DFT results

Crystal & Case & Functional & Remark & Result \\
\hline
amorphous InGaZnO4 (cooled at 270 K/ps) & Zn atom (bonded to 4 O at 1.87 to 2.10 Å), defect-free, quenched sample 3 & r²SCAN & such values missed their lab check; a learned potential made the glass & ⁶⁷Zn NMR quadrupolar coupling parameter C_Q 22.6 MHz; quadrupolar asymmetry parameter η$_{Q}$ 0.38 \\
a-InGaZnO (In:Ga:Zn = 5:1:3) & Zn atom (bonded to 4 O; 2.37 Å from the defect) at interstitial H (charge +1; as a hydroxyl; nearest metals Zn at 2.4 Å, In at 2.5 Å, In at 2.8 Å, In at 3.0 Å and In at 3.1 Å) & LAK on r²SCAN geometries & such values missed their lab check; a learned potential made the glass & ⁶⁷Zn NMR quadrupolar coupling parameter C_Q 4.0 MHz \\
amorphous In-Ga-Zn oxide (In:Ga:Zn = 1:1:2) & Zn atom (bonded to 4 O at 1.89 to 1.99 Å), defect-free, quenched sample 5 & LAK on r²SCAN geometries & such values missed their lab check; a learned potential made the glass & ⁶⁷Zn NMR quadrupolar coupling parameter C_Q 18.4 MHz \\
a-InGaZnO (In:Ga:Zn = 2:1:3) & Zn atom (bonded to 5 O; 3.49 Å from the defect) at interstitial H (charge -1; as H on metal; nearest metals Ga at 1.6 Å, Ga at 2.0 Å, Zn at 2.6 Å, Zn at 3.1 Å and In at 3.3 Å) & HSE06 on r²SCAN geometries & such values missed their lab check; a learned potential made the glass; usually not the lowest form at this charge; the sign means little, as η is near 1 & ⁶⁷Zn NMR quadrupolar coupling parameter C_Q -15.5 MHz \\
a-InGaZnO (In:Ga:Zn = 1:3:2) & Zn atom (bonded to 5 O; 3.36 Å from the defect) at an O vacancy holding one H (charge -1; as H on metal; the missing O was bonded to 3 Ga; nearest metals Ga at 1.4 Å, In at 2.1 Å, Zn at 2.4 Å, Ga at 3.3 Å and Ga at 3.4 Å) & HSE06 on r²SCAN geometries & such values missed their lab check; a learned potential made the glass; metals trap two of the electrons, and in HSE06 such forms are almost never as stable as charge +1 & ⁶⁷Zn NMR quadrupolar coupling parameter C_Q -11.0 MHz \\
amorphous GaZnO_x (Ga/Zn = 1/5) & Zn atom (bonded to 4 O at 1.93 to 2.11 Å) (the lower in coupling of 2 such), pristine structure from quench run 1 & r²SCAN & such values missed their lab check; a learned potential made the glass & ⁶⁷Zn NMR quadrupolar coupling parameter C_Q -21.4 MHz; quadrupolar asymmetry parameter η$_{Q}$ 0.77 \\
a-InGaZnO (In:Ga:Zn = 2:1:1) & Zn atom (bonded to 4 O at 1.88 to 1.98 Å), pristine structure from quench run 7 & LAK on r²SCAN geometries & such values missed their lab check; a learned potential made the glass & ⁶⁷Zn NMR quadrupolar coupling parameter C_Q 13.5 MHz \\
a-InGaZnO (In:Ga:Zn = 4:2:3) & Zn atom (bonded to 4 O at 1.89 to 2.02 Å), pristine structure from quench run 6 & HSE06 on r²SCAN geometries & such values missed their lab check; a learned potential made the glass & ⁶⁷Zn NMR quadrupolar coupling parameter C_Q -13.4 MHz \\
amorphous InZnO_x (In/Zn = 1/3) & Zn atom (with a share of the trapped electrons; neighbours O at 1.96, 2.00 and 2.15 Å; nearest metal Zn at 2.60 Å; 1.76 Å from the defect) at an O vacancy holding one H (charge -1; as H on metal; the missing O was bonded to 1 In and 3 Zn; nearest metals Zn at 1.5 Å, Zn at 1.8 Å, In at 2.0 Å, Zn at 2.5 Å and Zn at 3.1 Å) & LAK on r²SCAN geometries & such values missed their lab check; a learned potential made the glass; it may ionize in a larger cell; metals trap two of the electrons, and in HSE06 such forms are almost never as stable as charge +1 & ⁶⁷Zn NMR quadrupolar coupling parameter C_Q 16.4 MHz; quadrupolar asymmetry parameter η$_{Q}$ 0.66 \\
amorphous GaZnO_x (Ga/Zn = 1/2) & Zn atom (bonded to 6 O; to 4 O without the defect; 2.65 Å from the defect) at interstitial H (charge -1; as a hydroxyl; nearest metals Ga at 2.3 Å, Zn at 2.3 Å, Zn at 2.4 Å, Zn at 2.6 Å and Zn at 2.7 Å) & HSE06 on r²SCAN geometries & such values missed their lab check; a learned potential made the glass; metals trap two of the electrons, and in HSE06 such forms are almost never as stable as charge +1; includes a lasting rearrangement of the glass & ⁶⁷Zn NMR quadrupolar coupling parameter C_Q -10.1 MHz \\
a-InGaZnO (In:Ga:Zn = 2:1:2) & Zn atom (bonded to 4 O; 2.73 Å from the defect) at interstitial H (charge +1; as a hydroxyl; nearest metals In at 2.5 Å, Zn at 2.7 Å, In at 2.8 Å, Ga at 2.9 Å and In at 3.1 Å) & r²SCAN & such values missed their lab check; a learned potential made the glass & ⁶⁷Zn NMR quadrupolar coupling parameter C_Q -23.1 MHz; quadrupolar asymmetry parameter η$_{Q}$ 0.79 \\
a-InGaZnO (In:Ga:Zn = 1:3:6) & Zn atom (bonded to 3 O; 2.50 Å from the defect) at interstitial H (charge -1; as a hydroxyl; nearest metals Zn at 2.5 Å, Zn at 2.5 Å, Zn at 2.6 Å, Zn at 2.8 Å and Zn at 3.0 Å) & r²SCAN & such values missed their lab check; a learned potential made the glass; it may ionize in a larger cell; metals trap two of the electrons, and in HSE06 such forms are almost never as stable as charge +1 & ⁶⁷Zn NMR quadrupolar coupling parameter C_Q 18.2 MHz; quadrupolar asymmetry parameter η$_{Q}$ 0.56 \\
amorphous In-Ga-Zn oxide (In:Ga:Zn = 2:2:1) & Zn atom (bonded to 4 O at 1.92 to 2.06 Å), defect-free, quenched sample 2 & r²SCAN & such values missed their lab check; a learned potential made the glass; the sign means little, as η is near 1 & ⁶⁷Zn NMR quadrupolar coupling parameter C_Q 26.3 MHz; quadrupolar asymmetry parameter η$_{Q}$ 0.96 \\
a-InGaZnO (In:Ga:Zn = 3:1:2) & Zn atom (bonded to 4 O; 3.62 Å from the defect) at interstitial H (charge +1; as a hydroxyl; nearest metals Zn at 2.4 Å, In at 2.5 Å, In at 2.7 Å, Ga at 3.0 Å and In at 3.0 Å) & LAK on r²SCAN geometries & such values missed their lab check; a learned potential made the glass & ⁶⁷Zn NMR quadrupolar coupling parameter C_Q 22.1 MHz \\
amorphous GaZnO_x (Ga/Zn = 1/1) & Zn atom (bonded to 5 O at 1.97 to 2.43 Å), pristine structure from quench run 1 & HSE06 on r²SCAN geometries & such values missed their lab check; a learned potential made the glass & ⁶⁷Zn NMR quadrupolar coupling parameter C_Q -8.0 MHz \\